Calculated properties

O vacancy near the Al2O3/Ga-terminated GaAs(001) interface, 0.1 Å into the amorphous Al2O3 from interface 2, the lower cation-terminated (001) face of GaAs against Al2O3, at a site bonded to 1 Al + 2 Ga by HISS (remark: one site in one model; one charge is only metastable; the same calculation in HSE06 missed its lab check) → trap energy ET − EV for the +1/0 transition, with respect to the GaAs valence band -0.12 eV, trap energy ET − EV for the 0/-1 transition, with respect to the GaAs valence band 2.07 eV, trap energy ET − EV for the -1/-2 transition, with respect to the GaAs valence band 1.81 eV